First-principles data

With r²SCAN, we obtain for triclinic Zn<sub>3</sub>HgW<sub>2</sub>O<sub>8</sub> (space group P1) (+2.4% [001] uniaxial strain) an elastic strain energy of 1.258 meV per atom and an axial stress under uniaxial loading (tensile positive) of 1.173 GPa.